DFT results

Task: estimate the r²SCAN molecular dynamics result for one impact of a neutral 25 eV Ar atom on fluorinated monoclinic HfO2(-111), with 18.3 F per nm² (incident at 30° from the normal, on a line that passes 1.72 Å from F 1.0 Å above the top and 1.09 Å from Hf 0.5 Å below the top, slab at 0 K) (remark: one trajectory, not a mean).
Answer: largest depth attained by Ar along the inward normal from the uppermost host atom (negative above it) -1.04 angstrom, projectile–F distance of closest approach 1.72 angstrom, projectile–Hf distance of closest approach 1.88 angstrom, projectile–O distance of closest approach 2.16 angstrom, highest single-atom oxygen recoil energy in the target 0.72 eV and highest single-atom hafnium recoil energy in the target 1.59 eV